DFT results

O_i near the SiO2/Si0.5Ge0.5(001) interface, Si0.5Ge0.5 strained to Si, 0.1-Å depth in Si0.5Ge0.5 relative to interface 1, 2 Si first neighbours at q = 0 versus 2 at q = -2 / HISS (remark: one site in one model; a metastable level in HSE06; its rebonding leaves an atom further out short of a bond; the same calculation in HSE06 missed its lab check) / Fermi level position above the Si0.5Ge0.5 VBM where the stable charge state changes between -1 and -2: 0.77 eV